Calculated properties

compound & space group & case & theory & remark & site energy at 0.0 Å from the fault center with 6 Ge neighbors [eV] & site energy at 2.9 Å from the fault center with 4 Ge neighbors [eV] & site energy at 3.7 Å from the fault center with 4 Ge neighbors [eV] & site energy at 11.6 Å from the fault center with 6 Ge neighbors [eV] \\
\hline
Ge & P6_3/mmc & interstitial Li at the (0001) I3 (T2) stacking fault, charge state +1, relative to its most stable bulk site & r2SCAN (VASP) & not checked against measurements & 0.025 & 0.086 & 0.085 & 0.582 \\